First-principles data

DFT-HSE06 gives Al3BiTe2 [I4/mmm] (on the lattice of In3BiTe2) a density of electronic states g(E) within roughly 0.2 eV on either side of the Fermi level of 0.348 states/eV per atom.